DFT results

HSE run on PdAuIn2 intermetallic [P-3m1], +3% biaxial strain parallel to (0001), zero out-of-plane strain (remark: without LO-TO splitting) finished: maximum zone-center phonon frequency (no LO-TO splitting) = 183 1/cm